HISS gives interstitial O near the interface of amorphous HfO2 on amorphous Al2O3 (1.7 Å into the amorphous Al2O3 from interface 1, bonded to 2 Al + 1 Hf at charge +2, bonded to 3 Al at charge -2) (remark: one site in one model; a metastable level in HSE06; includes a wider rearrangement of the stack; its depth differs with its charge; the same calculation in HSE06 missed its lab check) a thermodynamic transition level ε(-1/-2) relative to the valence band maximum of amorphous HfO2 of 2.15 eV.
HISS gives Si_Hf defect near the interface between amorphous HfO2 and the amorphous SiO2 beneath it (0.3 Å into the amorphous HfO2 from interface 2, at a site bonded to 7 O) (remark: one site in one model; a metastable level in HSE06; the glass itself may hold the carrier; not converged with the cell's size; the same calculation in HSE06 missed its lab check) a thermodynamic transition level ε(+1/0) relative to the valence band maximum of amorphous HfO2 of 0.92 eV and a thermodynamic transition level ε(0/-1) relative to the valence band maximum of amorphous HfO2 of 6.06 eV.